Simulation summary

β-Si$_{3}$N$_{4}$, magnesium-carbon pair (Mg$_\text{Si}$–C$_\text{Si}$), charge state -2, C1 symmetry by RPBE at r2SCAN's lattice (remark: further local modes may be missing) → defect bond length d_C-N (shortest) 1.327 Å
reaction of HF with In(OH)$_{2}$(H$_{2}$O)–OIn(OH)$_{2}$(H$_{2}$O) (model compound for In$_{2}$O$_{3}$) that cleaves the In–O linkage in aqueous solution, 3 additional explicit waters, etchant concentration 1 mol/L, via initial coordination of the entering group to the metal by PBE0-D3(BJ)/SMD//B3LYP-D4 (remark: this method missed its lab check; the change with temperature is unreliable; the metal has fewer neighbors than in many solids, so may react far more easily than its film; the metal may hold too few waters; ωB97M-V's barriers on metals are below measured ones; forms with a further bridge, which can be much lower, were left out) → log₁₀(k$_{TST}$/s⁻¹) per bond (80 °C, [etchant] = 1 M) 5.9
oxidative addition RhCl(PF₃)(g) + SiH₂Cl₂(g) → Rh(SiH₂Cl)Cl₂(PF₃)(g) by PBE0-D3(BJ)//ωB97X-D3(BJ) (remark: the same calculation in ωB97M-V missed its lab check on transition metals' reaction enthalpies) → enthalpy change of the reaction at 298 K -104.7 kJ/mol
HfO$_{2}$ (amorphous, 6.7 surface OH per nm²), surface O atom (bonded to 3 Hf; 3.9 Å below the adsorbate-free surface's top heavy atom) beside intact adsorbed Sn(NMe2)4, adsorbed at an areal density of 0.84/nm² by r2SCAN on r2SCAN+rVV10 geometries (remark: one small patch, and a learned potential made the glass; at best metastable, as a reacted form is lower; a bond of the surface opens) → ground-state q$_{Bader}$(O) -1.27 e, final-state Bader charge of O, including the core-hole charge -0.78 e
a-InGaZnO$_{4}$, Ga atom (bonded to 4 O; to 5 O without the defect; 2.88 Å from the defect) at an O vacancy (charge +2; the missing O was bonded to 1 In, 2 Ga and 1 Zn; nearest metals In at 2.3 Å, Zn at 2.3 Å, Ga at 2.4 Å, Ga at 2.7 Å and Ga at 2.9 Å) by DFT (r2SCAN) (remark: such values missed their lab check; a learned potential made the glass; includes a lasting rearrangement of the glass) → ⁷¹Ga quadrupolar coupling constant C_Q 29.1 MHz, EFG asymmetry parameter η 0.40
BCC Nb asymmetric tilt GB (Σ3, GB planes (22-1)/(001), tilt axis [1-10]) by RPBE (remark: the same calculation in r2SCAN missed its lab check) → grain-boundary energy, γ$_{GB}$ 0.724 J/m^2
the gas-phase dissociation SnCl2(py)⁺ → SnCl2⁺ + pyridine, py: pyridine by ωB97M-V//ωB97X-D3(BJ) (remark: not checked against measurements) → reaction energy for dissociation at 0 K 2.75 eV
bare α-quartz SiO2(0001), closed by siloxane bridges, gain peak (mostly the rock of CH3 bonded to C) in the infrared difference spectrum (after less before, reacting groups only, field normal to the surface, 20 cm-1 line width) of the step Hf(NEtMe)4 → Hf(NEtMe)3* + NEtMe*, 1.4 nm² surface cell by r2SCAN+rVV10 (remark: such values missed their lab check in r2SCAN+rVV10; the product may have lower forms) → harmonic frequency 1069 1/cm
clean Si(001)-2×1, band of the scissor of GeH2 bonded to Ge and Si (mixed with the scissor of GeH2 bonded to Ge; one mode per cell) at the reacting site after the step Ge2H6(g) → Ge2H5* + H* (at neighbouring atoms of two dimers in one row (bare Si and bare Si)), 2.4 nm² cell by DFT (PBEsol) (remark: not checked against measurements; the product may have lower forms; rough, from few k-points) → IR band intensity per simulation cell (sum over both field directions parallel to the surface) 9.5 km/mol
pristine (100) surface of TiN, (3-aminopropyl)triethoxysilane adsorbed, 1.16 nm² periodic slab, gas held at 10 Pa by transition-state theory on r2SCAN+rVV10 (remark: not checked against measurements; crowded by its periodic images) → log₁₀ of the equilibrium fractional surface coverage of the undissociated molecule at 250 °C, reactions excluded 0.0
gas-phase reaction Ir(EtCp)(cod) → IrH(cod) + cyclo[C(CHCH3)CHCHCHCH], cod: 1,5-cyclooctadiene by transition-state theory on ωB97M-V//PBE0-D3(BJ) with Lindemann falloff (remark: this method missed its lab check on main-group rates; the saddle lies below the separated products) → base-10 logarithm of the reaction rate constant in s⁻¹ at 300 °C in N$_{2}$ at 100 Pa -17.2
Si$_{32}$C$_{16}$O$_{48}$H$_{32}$ supercell representing OSG (SiCOH) with one CH$_{2}$ bridge per three oxygen bridges, reaction Si-O + H2 → Si-H + H-O of one molecule with one Si-O bond, attack at the Si of one SiO3C1 unit, 1.62 Å bond taken as typical, leaving O shared by 2 Si with a bridging angle of 138° by r2SCAN+rVV10 (remark: this method missed its lab check on reaction energies; the glass is a bond-switching model) → energy of the product minus that of the free molecule plus the empty glass 1.95 eV
clean (0001) surface of ruthenium, reaction Ru(tmm)(CO)3 → Ru(tmm)(CO)2* + CO* (Ru(tmm)(CO)3 = tricarbonyl(trimethylenemethane)ruthenium) at a full inhibitor layer of benzotriazole (bound by benzotriazole → C6H5N3*; 1.9 per nm²), surface cell area 1.57 nm² by rev-vdW-DF2//r2SCAN+rVV10 (remark: not checked against measurements; from a constrained structure, not a true saddle; the inhibitors move aside, over an unknown barrier) → energy of the transition state with respect to the separated reactants -1.69 eV, transition-state energy difference between the inhibited and uninhibited surfaces (inhibited − uninhibited, each at its best site) 1.65 eV
hydrogenated amorphous silicon carbonitride (SiCN:H) with 39% H (modelled as Si36N22C28H54), one N2 molecule, at one cell's lowest site, centred 3 Å from the nearest atom of the undisturbed glass, closest contact N to H 2.77 Å by r2SCAN+rVV10 (remark: not checked against measurements; the glass is a bond-switching model) → E$_{sol}$ (vs. free gas, < 0 if bound) -0.30 eV, change in zero-point energy on dissolution 0.02 eV
reaction Mg(SiH$_{3}$)Cl⁺(g) → MgCl(g) + SiH$_{3}$⁺(g) by ωB97M-V//ωB97X-D3(BJ) (remark: not checked against measurements) → reaction energy for dissociation at 0 K 1.52 eV
hydroxylated (111) surface of bixbyite-type In$_{2}$O$_{3}$, bearing 3.4 bridging OH groups per square nanometre, reaction O-H* + In(acac)3 → O-In(acac)2* + Hacac (first ligand exchange), 1.78 nm² supercell by RPBE//r2SCAN+rVV10 (remark: r2SCAN+rVV10 missed its lab check on barriers) → overall activation energy, largest rise from any state to a later one, with desorption included 1.75 eV